First-principles data

compound & system & theory & remark & result \\
\hline
Si(111), with one F on each top Si atom & etch step (*Si)3Si• + CH2F2(g) → (*Si)3SiF + CH2F(g) (the dangling bond taking F from CH2F2), 1.15 nm² cell & HSE06-D3(BJ)//r²SCAN+rVV10 with a ωB97M-V cluster correction & not checked against measurements & ΔE_ads before reaction (negative if bound) -0.22 eV; energy change of reaction, separated reactants to products after desorption -0.51 eV; E(adsorbed products) − E(separated reactants) -0.61 eV; product desorption energy 0.10 eV \\
amorphous SiO₂ with a surface OH concentration of 4.1 per nm² & reaction O-H* + BCl3 → O-BCl2* + HCl (first ligand exchange), 1.45 nm² cell & r²SCAN+rVV10 & not checked against measurements; one patch of a glass that a learned potential made & adsorption energy of the reactant before it reacts (negative values mean binding) -0.84 eV; energy change on going from the separated reactants to the separated products -0.47 eV; overall reaction energy at the best site found, separated reactants to separated products -0.67 eV; reaction energy excluding product desorption (separated reactants to adsorbed products) -0.84 eV; desorption energy of the gaseous product 0.38 eV \\